When 1T-SiTe2 [P-3m1] is calculated with r2SCAN+rVV10, the net magnetic moment μ is 0.00 μ_B/atom.